DFT results

r2SCAN on r2SCAN+rVV10 geometries gives a surface Y atom (bonded to 5 O, and to O of the adsorbate; 1.2 Å below the adsorbate-free surface's top heavy atom; one of 2 alike) beside intact adsorbed HCOOH on bare bixbyite Y2O3(111) (coverage 0.52 per nm²) (remark: at best metastable, as a reacted form is lower) a ground-state partial charge on Y from Bader analysis of 2.20 e, a q_Bader(Y) with the core hole (hole charge included) of 2.51 e and a peak-to-peak variation of the initial-state yttrium 3d5/2 shift among like atoms of 0.26 eV.